Calculated properties

| Formula | Symmetry | Case | Functional | Remark | S 2p core-level shift relative to the perfect crystal [eV] |
|---|---|---|---|---|---|
| 2H-WS2 | P63/mmc | interstitial H, 2H polytype, at the measured lattice, charge +1, atom: S with 3 W at 2.40 to 2.44 Å, 2.4 Å from the defect | PBEsol ΔSCF on r2SCAN geometries | such values missed their lab check, which had only other elements | 0.52 |